Computed values

When the aqueous cleavage of the Si-H bond of Si(OH)3-H by F⁻ with NH4⁺ (1 M pre-complexed etchant, +3 explicit H2O, associative route) is calculated with ωB97M-V/SMD//B3LYP-D4 (remark: this method missed its lab check), the electronic energy of the pre-reaction complex with respect to the separated reactants is -55.9 kJ mol⁻¹, the electronic energy of transition state 1 (silicon–fluorine bond formation) referenced to the infinitely separated reactants is -31.4 kJ mol⁻¹, the electronic energy of the intermediate adduct with respect to the isolated reactants is -47.6 kJ mol⁻¹, the Eel(TS2, Si–H breaking and H transfer) − Eel(separated reactants) is 25.8 kJ mol⁻¹ and the electronic energy change from the isolated reactants to the product complex is -98.0 kJ mol⁻¹. We ran ωB97M-V/SMD//B3LYP-D4 on the aqueous-phase oxidation of SiH(SiH₃)₂-SiH₃ (a model cluster for silicon) by HO₂⁻ at the Si-Si bond (1 extra explicit H2O, 1 M etchant, multistep oxidation) (remark: this method missed its lab check; with so few waters the separated reactants lie too high, so the etchant seems too reactive) and found that its electronic energy of the pre-reaction complex with respect to the separated reactants is -26.4 kJ mol⁻¹, its electronic energy of transition state 1 (silicon–oxygen bond formation) referenced to the infinitely separated reactants is -28.9 kJ mol⁻¹, its E(Int) − E(separated reactants), bond intact is -49.5 kJ mol⁻¹, its electronic energy of the second transition state relative to the separated reactants (Si-O forms, Si-Si breaks and O-O breaks) is -20.5 kJ/mol and its electronic energy change from the isolated reactants to the product complex is -541.9 kJ mol⁻¹. We ran ωB97M-V/SMD//B3LYP-D4 on GeH(GeH₃)(OH)-GeH₃ + F⁻ + NH₄⁺ in water, Ge-Ge bond cleavage (cluster model of germanium) (adduct-free direct pathway, 1 M etchant as a preformed complex, 3 added explicit waters) (remark: this method missed its lab check) and found that its electronic energy of the pre-reaction complex with respect to the separated reactants is -45.2 kJ mol⁻¹, its electronic energy of the first transition state relative to the separated reactants (Ge-F forms and Ge-Ge breaks) is 49.4 kJ/mol, its electronic energy of the first intermediate relative to the separated reactants (with the bond broken and a new group on the center) is 46.6 kJ/mol, its electronic energy of IM2 (bond cleaved, new group attached to the centre) with respect to the isolated reactants is 52.3 kJ mol⁻¹, its ΔEel of the H-transfer transition state TS3 vs. separated reactants is 78.0 kJ mol⁻¹ and its electronic energy change from the isolated reactants to the product complex is -12.8 kJ mol⁻¹. When the aqueous oxidation of the Si-Si bond of Si(OH)3-SiH2PH2 (a cluster model of phosphorus-doped silicon) by H2O2 (extra explicit H2O: 3, etchant: 1 mol/L, reaction type: multistep oxidation) is calculated with ωB97M-V/SMD//B3LYP-D4 (remark: this method missed its lab check), the electronic energy of the pre-reaction complex with respect to the separated reactants is -43.5 kJ mol⁻¹, the electronic energy of TS1 (Si–O bond formation and H transfer) relative to the separated reactants is 11.4 kJ mol⁻¹, the ΔE_elec of the first intermediate (adduct) vs. separated reactants is 6.5 kJ mol⁻¹, the ΔE_elec of the H-transfer transition state TS2 vs. separated reactants is 11.3 kJ mol⁻¹, the electronic energy ΔE of intermediate 2 (adduct) referenced to the free reactants is -7.6 kJ mol⁻¹ and the electronic energy of the third transition state relative to the separated reactants (Si-O forms, Si-Si breaks, O-O breaks and 2 H transfers) is 45.0 kJ/mol. When the cleavage of the Si–H bond in Si(SiH₃)F₂-H (Si cluster model) by aqueous NH₂O⁻ (3 additional explicit water molecules, 1 M etchant, associative mechanism) is calculated with ωB97M-V/SMD//B3LYP-D4 (remark: this method missed its lab check), the electronic energy of the pre-reaction complex with respect to the separated reactants is -28.9 kJ mol⁻¹, the electronic energy of TS1 (Si–O bond formation and H transfer) relative to the separated reactants is -31.6 kJ mol⁻¹, the ΔE_elec of the first intermediate (adduct) vs. separated reactants is -125.3 kJ mol⁻¹, the TS2 electronic energy relative to separated reactants (Si-O bond forming, H transfer) is -77.3 kJ mol⁻¹, the electronic energy ΔE of intermediate 2 (adduct) referenced to the free reactants is -111.0 kJ mol⁻¹ and the electronic energy of the third transition state relative to the separated reactants (Si-H breaks and H transfer) is -68.7 kJ/mol. We ran ωB97M-V/SMD//B3LYP-D4 on the aqueous oxidation of the Si-Si bond of SiF3-SiH2CH3 (a cluster model of carbon-doped silicon) by H2O2 (3 further explicit waters, etchant at 1 mol/L, multistep oxidation) (remark: this method missed its lab check) and found that its electronic energy of the pre-reaction complex with respect to the separated reactants is -25.4 kJ mol⁻¹, its electronic energy of TS1 (Si–O bond formation and H transfer) relative to the separated reactants is -12.6 kJ mol⁻¹, its electronic energy of the intermediate adduct with respect to the isolated reactants is -19.6 kJ mol⁻¹, its ZPE-uncorrected electronic energy of TS2 relative to separated reactants, Si-O forming, Si-Si and O-O breaking plus H transfer is 10.2 kJ mol⁻¹ and its electronic energy change from the isolated reactants to the product complex is -600.9 kJ mol⁻¹. When the aqueous cleavage of the Al-As bond of Al(OH)2(H2O)-AsH2 (a cluster model of AlAs) by HBr (3 further explicit waters, etchant at 1 mol/L, its parts already together, direct path with no adduct) is calculated with ωB97M-V/SMD//B3LYP-D4 (remark: this method missed its lab check; includes the metal's uptake of water; the metal may hold too few waters), the electronic energy of the pre-reaction complex with respect to the separated reactants is -94.5 kJ mol⁻¹, the H-transfer TS1 electronic energy relative to the reactant asymptote is -27.2 kJ mol⁻¹, the electronic energy of the intermediate relative to the separated reactants (with the bond whole and no new group other than water on the metal) is -124.3 kJ/mol, the electronic energy of the second transition state relative to the separated reactants (Al-Br forms and Al-As breaks) is -87.7 kJ/mol and the electronic energy change from the isolated reactants to the product complex is -127.0 kJ mol⁻¹. We ran ωB97M-V/SMD//B3LYP-D4 on the aqueous oxidation of the Si-Si bond of SiH₂(OH)-SiH₃ (a silicon cluster model) by peracetic acid with HF (3 extra waters included explicitly, relative to the preassociated etchant at 1 M, multistep oxidation path) (remark: this method missed its lab check) and found that its electronic energy of the pre-reaction complex with respect to the separated reactants is -35.8 kJ mol⁻¹, its electronic energy of TS1 (Si–O bond formation and H transfer) relative to the separated reactants is 11.2 kJ mol⁻¹, its electronic energy of the intermediate adduct with respect to the isolated reactants is 8.7 kJ mol⁻¹, its electronic energy of the second transition state relative to the separated reactants (Si-O forms, Si-Si breaks, O-O breaks and 3 H transfers) is 28.6 kJ/mol and its electronic energy change from the isolated reactants to the product complex is -585.1 kJ mol⁻¹. When Si–O bond cleavage in Si(CH₂CH₂CF₃)(CH₃)₂-OSiH₃ (silylated oxide or low-k film cluster model) by OH⁻ in aqueous solution (3 additional explicit water molecules, 1 M etchant, associative mechanism) is calculated with ωB97M-V/SMD//B3LYP-D4 (remark: this method missed its lab check), the electronic energy of the pre-reaction complex with respect to the separated reactants is -29.7 kJ mol⁻¹, the electronic energy of transition state 1 (silicon–oxygen bond formation) referenced to the infinitely separated reactants is -3.9 kJ mol⁻¹, the electronic energy of the intermediate adduct with respect to the isolated reactants is -17.1 kJ mol⁻¹, the ΔE(TS2, Si–O cleavage) relative to separated reactants is -13.5 kJ mol⁻¹ and the electronic energy change from the isolated reactants to the product complex is -72.1 kJ mol⁻¹. When the aqueous cleavage of the In-N bond of InCl2(H2O)-NHIn(OH)2(H2O) (a cluster model of InN) by H3PO4 (3 further explicit waters, etchant at 1 mol/L, a path on which the metal first binds the new group) is calculated with ωB97M-V/SMD//B3LYP-D4 (remark: this method missed its lab check; includes the metal's uptake of water; the metal may hold too few waters; forms with a further bridge, which can be much lower, were left out), the electronic energy of the pre-reaction complex with respect to the separated reactants is -148.5 kJ mol⁻¹, the electronic energy of transition state 1 (indium–oxygen bond formation) referenced to the infinitely separated reactants is -132.7 kJ mol⁻¹, the first-intermediate electronic energy (after the metal binds a new group other than water, before bond cleavage) referenced to the reactants at infinite separation is -168.6 kJ mol⁻¹, the second-transition-state electronic energy ΔE measured from the isolated reactants (In–O bond making) is -157.8 kJ mol⁻¹, the ΔE_elec (separated reactants → Int2, bond intact, new metal-bound group other than H2O) is -165.6 kJ mol⁻¹ and the electronic energy of the third transition state relative to the separated reactants (In-N breaks, In-O breaks and H transfer) is -91.1 kJ/mol. When HF-induced splitting of Sn(OH)F₂-OSn(OH)₃ (SnO₂ model cluster) at its Sn–O bond under aqueous conditions (3 added explicit waters, c(etchant) = 1 mol/L, via initial addition of the new group to the metal) is calculated with ωB97M-V/SMD//B3LYP-D4 (remark: this method missed its lab check; includes the metal's uptake of water; the metal may hold too few waters; forms with a further bridge, which can be much lower, were left out), the electronic energy of the pre-reaction complex with respect to the separated reactants is -182.9 kJ mol⁻¹, the electronic energy of transition state 1 (tin–fluorine bond formation) referenced to the infinitely separated reactants is -144.0 kJ mol⁻¹, the ΔEel of the intermediate vs. separated reactants (scissile bond intact, new non-aqua ligand on the metal) is -238.5 kJ mol⁻¹, the ΔE(TS2, Sn–O cleavage) relative to separated reactants is -174.0 kJ mol⁻¹ and the electronic energy change from the isolated reactants to the product complex is -205.1 kJ mol⁻¹. When the rupture of the Si–N bond of Si(NHSiH₃)(NH₂)₂-NH₂ (a molecular model of silicon nitride) by the HF₂⁻ anion together with the NH₄⁺ cation in water (1 M pre-complexed etchant, +3 explicit H2O, associative route) is calculated with ωB97M-V/SMD//B3LYP-D4 (remark: this method missed its lab check), the electronic energy of the pre-reaction complex with respect to the separated reactants is -61.3 kJ mol⁻¹, the electronic energy of transition state 1 (silicon–fluorine bond formation) referenced to the infinitely separated reactants is -63.2 kJ mol⁻¹, the electronic energy of the intermediate adduct with respect to the isolated reactants is -111.7 kJ mol⁻¹, the ΔE(TS2, Si–N cleavage) relative to separated reactants is -77.8 kJ mol⁻¹ and the electronic energy change from the isolated reactants to the product complex is -145.1 kJ mol⁻¹. We ran ωB97M-V/SMD//B3LYP-D4 on water-mediated scission of the Si-Si σ bond in SiH₃-SiH₃ in the aqueous phase (silicon cluster model) (1 additional explicit water molecule(s), neat water, direct mechanism without adduct) (remark: this method missed its lab check) and found that its electronic energy of the pre-reaction complex with respect to the separated reactants is -10.9 kJ mol⁻¹, its electronic energy of the transition state relative to the separated reactants (Si-O forms, Si-Si breaks and H transfer) is 122.9 kJ/mol and its electronic energy change from the isolated reactants to the product complex is -85.4 kJ mol⁻¹. We ran ωB97M-V/SMD//B3LYP-D4 on the aqueous cleavage of the Zr-O bond of ZrF3-OSi(OH)3 (a cluster model of a silicate of Zr) by HF (3 further explicit waters, etchant at 1 mol/L, a path on which the metal first binds the new group) (remark: this method missed its lab check; includes the metal's uptake of water; the metal may hold too few waters; forms with a further bridge, which can be much lower, were left out) and found that its electronic energy of the pre-reaction complex with respect to the separated reactants is -128.6 kJ mol⁻¹, its electronic energy of TS1 (Zr–F bond formation and H transfer) relative to the separated reactants is -99.6 kJ mol⁻¹, its first-intermediate electronic energy (after the metal binds a new group other than water, before bond cleavage) referenced to the reactants at infinite separation is -143.9 kJ mol⁻¹, its ΔE_elec of the H-transfer transition state TS2 vs. separated reactants is -132.3 kJ mol⁻¹, its ΔE_elec (separated reactants → Int2, bond intact, new metal-bound group other than H2O) is -148.0 kJ mol⁻¹ and its ΔE(TS3, Zr–O cleavage) relative to isolated reactants is -129.8 kJ mol⁻¹. When the aqueous-phase oxidation of Si(SiH₃)(OH)₂-SiH₃ (a model cluster for silicon) by HO₂⁻ at the Si-Si bond (extra explicit H2O: 4, etchant: 1 mol/L, reaction type: multistep oxidation) is calculated with ωB97M-V/SMD//B3LYP-D4 (remark: this method missed its lab check), the electronic energy of the pre-reaction complex with respect to the separated reactants is -72.1 kJ mol⁻¹, the electronic energy of transition state 1 (silicon–oxygen bond formation) referenced to the infinitely separated reactants is -53.2 kJ mol⁻¹, the electronic energy of the intermediate adduct with respect to the isolated reactants is -67.4 kJ mol⁻¹, the ZPE-uncorrected electronic energy of TS2 relative to separated reactants, Si-O forming, Si-Si and O-O breaking plus H transfer is -52.6 kJ mol⁻¹ and the electronic energy change from the isolated reactants to the product complex is -621.4 kJ mol⁻¹. We ran ωB97M-V/SMD//B3LYP-D4 on the aqueous cleavage of the Si-O bond of SiF3-OTi(OH)3 (a cluster model of a silicate of Ti) by F⁻ (3 further explicit waters, etchant at 1 mol/L, associative path) (remark: this method missed its lab check; includes the metal's uptake of water; the metal may hold too few waters; forms with a further bridge, which can be much lower, were left out) and found that its electronic energy of the pre-reaction complex with respect to the separated reactants is -92.6 kJ mol⁻¹, its electronic energy of transition state 1 (silicon–fluorine bond formation) referenced to the infinitely separated reactants is -78.7 kJ mol⁻¹, its ΔE_elec of the first intermediate (adduct) vs. separated reactants is -108.8 kJ mol⁻¹, its second-transition-state electronic energy ΔE measured from the isolated reactants (Si–O bond making) is -94.2 kJ mol⁻¹, its electronic energy ΔE of intermediate 2 (adduct) referenced to the free reactants is -113.4 kJ mol⁻¹ and its ΔEel of the H-transfer transition state TS3 vs. separated reactants is -97.9 kJ mol⁻¹.